At the r2SCAN level, AlN in the B4 (wurtzite) structure ((0001)-oriented film, 0% biaxial strain) (remark: the same calculation in HSE06 missed its lab check) shows a calculated band gap of 4.90 eV.

At the HSE06 on r2SCAN+rVV10 geometries level, a 5-layer stack of WSe2 in AbA CaC BcB CbC BaB stacking (bottom-up stacking notation, uppercase anions) (remark: not checked against measurements) shows a calculated band gap of 1.62 eV.

According to LDA, wurtzite GaN with Lu on 16.7% of the cation sites ((0001) film at +2% biaxial strain, one quasi-random Ga40Lu8N48 cell) (remark: the same calculation in HSE06 missed its lab check) has a calculated band gap (counting any defect levels) of 1.89 eV.

At the HSE06 on r2SCAN+rVV10 geometries level, Pca2₁ Hf₀.₅Zr₀.₅O₂ with 18.8% Ce on the cation sites (zero pressure, single Hf₁₃Zr₁₃Ce₆O₆₄ SQS realization, uniform (no nucleation or domain walls) switching through the tetragonal phase) shows a calculated band gap (at the transition state) of 3.90 eV.

At the HSE06 on r2SCAN+rVV10 geometries level, Ti-substituted ZrO₂ with the tetragonal P42/nmc structure and an Ti cation fraction of 9.38% (unstressed, disorder represented by a single Zr₂₉Ti₃O₆₄ quasirandom cell) (remark: not checked against measurements) shows a calculated band gap (counting any defect levels) of 5.12 eV.

At the LDA level, m-phase HfO₂ (P21/c) with a tin content of 18.8% of all cations (unstressed, disorder represented by a single Hf₂₆Sn₆O₆₄ quasirandom cell) (remark: not checked against measurements) shows a calculated band gap (counting any defect levels) of 3.28 eV.

According to HSE06 on r2SCAN+rVV10 geometries, the 180° wall between polar domains on the (112̄0) plane of wurtzite LiI (armchair inversion domain boundary, -3% biaxial strain perpendicular to the c axis) (remark: not checked against measurements; small changes of the gap are unreliable) has a calculated band gap (of a single domain, on the supercell's k-mesh) of 5.39 eV, a calculated band gap (with the walls, on the supercell's k-mesh) of 5.39 eV, a valence-band edge shift with respect to the single domain of 0.01 eV and a conduction-band edge shift relative to a single domain of 0.02 eV.

According to PBEsol, tetragonal (P42/nmc) ZrO2 with Zn on 3.12% of the cation sites and compensating vacancies on 1.56% of the O sites (stress-free, one quasi-random Zr31ZnO63 cell) (remark: not checked against measurements) has a calculated band gap (counting any defect levels) of 3.94 eV.

According to HSE06 on r2SCAN+rVV10 geometries, Gd,Ge-codoped polar orthorhombic (Pca2_1) HfO₂ with Gd on 12.5% and Ge on 6.25% of the cation sites and compensating vacancies on 3.12% of the O sites (zero stress, one Hf₂₆Gd₄Ge₂O₆₂ SQS supercell, coherent switching, oxygen moving across the cation planes, Pbcm pathway) (remark: includes an atom's hop to another site; 4f levels left out) has a calculated band gap (at the transition state) of 4.49 eV.

According to HSE06 on r2SCAN+rVV10 geometries, tetragonal (P42/nmc) Hf0.5Zr0.5O2 with Yb on 18.8% of the cation sites and compensating vacancies on 4.69% of the O sites (stress-free, one quasi-random Hf13Zr13Yb6O61 cell) (remark: not checked against measurements; nearer to cubic than to tetragonal; 4f levels left out) has a calculated band gap (counting any defect levels) of 5.54 eV.

According to LDA, Mg/Mo co-doped zinc-blende AlN (12.5% Mg and 4.17% Mo, as fractions of cation sites) (unstressed, disorder represented by a single Al₄₀Mg₆Mo₂N₄₈ quasirandom cell) (remark: the same calculation in HSE06 missed its lab check) has a calculated band gap (counting any defect levels) of 0.54 eV.

According to LDA on r2SCAN+rVV10 geometries, bulk monoclinic (P21/c) ZrO2 (clamped to the polar phase's lattice in its (001) plane, twofold axis a along the polar phase's long axis) (remark: not checked against measurements) has a calculated band gap of 3.64 eV.

According to HSE06, La-doped polar orthorhombic (Pca2_1) Hf₀.₅Zr₀.₅O₂ with La on 6.25% of cation sites, compensating vacancies on 1.56% and uncompensated vacancies on 1.56% of the O sites (unstressed, disorder represented by a single Hf₁₅Zr₁₅La₂O₆₂ quasirandom cell) (remark: not checked against measurements) has a calculated band gap (counting any defect levels) of 1.24 eV.

According to HSE06 on r2SCAN+rVV10 geometries, layered hexagonal (held flat) Zn0.67Mg0.33O with uncompensated vacancies on 6.25% of the O sites (unstressed, disorder represented by a single Zn₃₂Mg₁₆O₄₅ quasirandom cell) (remark: this method missed its lab check) has a calculated band gap (counting any defect levels) of 2.72 eV.

At the r2SCAN level, Mg/Zr co-doped zinc-blende GaN (4.17% Mg and 4.17% Zr, as fractions of cation sites) (unstressed, disorder represented by a single Ga₄₄Mg₂Zr₂N₄₈ quasirandom cell) (remark: the same calculation in HSE06 missed its lab check) shows a calculated band gap (counting any defect levels) of 1.94 eV.

At the HSE06 on r2SCAN+rVV10 geometries level, Sc-doped polar orthorhombic ZrO₂ (Pca2₁) with Sc on 6.25% of cation sites and charge-compensating vacancies on 1.56% of O sites ((111) film, 0% biaxial strain, Zr₃₀Sc₂O₆₃ SQS cell, homogeneous polarization switching via the tetragonal phase) shows a calculated band gap (at the transition state) of 5.36 eV.

According to HSE06, P21/c HfO₂ with 12.5% of the cations replaced by Yb, charge-balanced by O vacancies at 3.12% site concentration (unstressed, disorder represented by a single Hf₂₈Yb₄O₆₂ quasirandom cell) (remark: not checked against measurements; 4f levels left out) has a calculated band gap (counting any defect levels) of 5.27 eV.

At the HSE06 on r2SCAN+rVV10 geometries level, Sc-substituted wurtzite AlN (16.7% cation-site substitution) ((0001) thin film, +1% epitaxial strain, one Al₄₀Sc₈N₄₈ SQS supercell, lowest unconstrained path found for ferroelectric switching of 48 f.u.) shows a calculated band gap (at the transition state) of 4.68 eV.

At the HSE06 on r2SCAN+rVV10 geometries level, Sc-substituted wurtzite GaN (25% cation-site substitution) ((0001) growth plane, +2% biaxial strain, disorder represented by a single quasi-random Ga₃₆Sc₁₂N₄₈ supercell) (remark: this method missed its lab check) shows a calculated band gap (counting any defect levels) of 3.33 eV.

According to HSE06 on r2SCAN+rVV10 geometries, monoclinic (P21/c) ZrO2 with N on 3.12% of the anion sites and compensating vacancies on 1.56% of the O sites (clamped to the polar phase's (001) plane at +2% biaxial strain, in its own lowest orientation, Zr32O61N2 cell) (remark: not checked against measurements) has a calculated band gap (counting any defect levels) of 4.77 eV.

At the HSE06 on r2SCAN+rVV10 geometries level, polar orthorhombic (Pca21) ZrO2 with Ca on 3.12% of the cation sites and compensating vacancies on 1.56% of the O sites (clamped to the polar phase's (111) plane at -2% biaxial strain, in its own lowest orientation, one quasi-random Zr31CaO63 cell) (remark: not checked against measurements) shows a calculated band gap (counting any defect levels) of 5.08 eV.

At the HSE06 level, P21/c HfO₂ co-doped with 12.5% La and 6.25% Ce on the cation sublattice, charge-compensated by vacancies on 3.12% of O sites (unstressed, disorder represented by a single Hf₂₆La₄Ce₂O₆₂ quasirandom cell) (remark: not checked against measurements) shows a calculated band gap (counting any defect levels) of 3.75 eV.

According to HSE06 on r2SCAN+rVV10 geometries, Ti-site co-substituted α-PbO₂-type TiO₂ (2 In + 1 Mo, 8-f.u. cell) (most stable of the configurations tested, unstressed, P1 space group) (remark: not checked against measurements; the α-PbO2-type cell's phonons weren't tested) has a calculated band gap of 3.73 eV.

At the r2SCAN+rVV10 level, a 180° domain wall on the (100) plane of Pca2_1 HfO₂ (tetragonal motif preserved, 0.5 u.c. polar-layer shift, strains εaa = 0% and εbb = -3% transverse to the polarization) (remark: not checked against measurements) shows a calculated band gap (of a single domain, on the supercell's k-mesh) of 4.92 eV, a calculated band gap (with the walls, on the supercell's k-mesh) of 4.95 eV, a valence-band edge shift with respect to the single domain of -0.01 eV and a conduction-band edge shift relative to a single domain of 0.02 eV.

At the r2SCAN level, antipolar orthorhombic (Pbca) HfO2 with N on 9.38% of the anion sites and compensating vacancies on 4.69% of the O sites (stress-free, Hf32O55N6 cell) (remark: not checked against measurements) shows a calculated band gap (counting any defect levels) of 3.93 eV.

According to HSE06, monoclinic (P21/c) ZrO2 with Ga on 6.25% of the cation sites and Nb on 6.25% of the cation sites (stress-free, one quasi-random Zr28Ga2Nb2O64 cell) (remark: not checked against measurements) has a calculated band gap (counting any defect levels) of 4.76 eV.

At the r2SCAN level, Al,Nb-codoped polar orthorhombic HfO₂ (Pca2₁) with 6.25% Al and 6.25% Nb on the cation sites (unstressed, disorder represented by a single Hf₂₈Al₂Nb₂O₆₄ quasirandom cell) (remark: not checked against measurements) shows a calculated band gap (counting any defect levels) of 3.59 eV.

According to HSE06 on r2SCAN+rVV10 geometries, h-BN-like AlN with 16.7% Cr substitution on the cation sublattice, layers constrained to be planar (unstressed, disorder represented by a single Al₄₀Cr₈N₄₈ quasirandom cell) (remark: this method missed its lab check; an electronic state is unsure) has a calculated band gap (counting any defect levels) of 2.11 eV.

At the HSE06 level, Ge-substituted ZrO₂ with the tetragonal P42/nmc structure and an Ge cation fraction of 18.8% (unstressed, disorder represented by a single Zr₂₆Ge₆O₆₄ quasirandom cell) (remark: not checked against measurements; the tetragonal cell is distorted, and is tetragonal only on average) shows a calculated band gap (counting any defect levels) of 5.38 eV.

At the r2SCAN level, polar o-ZrO₂ co-doped with cation-site Ta (12.5%) and anion-site N (6.25%) (unstressed, disorder represented by a single Zr₂₈Ta₄O₆₀N₄ quasirandom cell) (remark: not checked against measurements) shows a calculated band gap (counting any defect levels) of 3.55 eV.

According to DD-PBE0 on r2SCAN+rVV10 geometries, TiO₂:Al (rutile, 2 Al_Ti + 1 V_O in 8 f.u.) ((110) epilayer, +2% biaxial strain, most stable atomic arrangement identified, sp. gr. Cm) (remark: not checked against measurements) has a calculated band gap of 3.81 eV.

At the r2SCAN+rVV10 level, Pca2₁ Hf₀.₅Zr₀.₅O₂ with 6.25% Ge on the cation sites (Hf₁₅Zr₁₅Ge₂O₆₄ SQS supercell, one configuration, matched to the polar phase's (001) plane at +3% biaxial strain, own lowest-energy orientation) (remark: not checked against measurements; the best-oriented polar phase is strongly distorted) shows a calculated band gap (counting any defect levels) of 4.55 eV.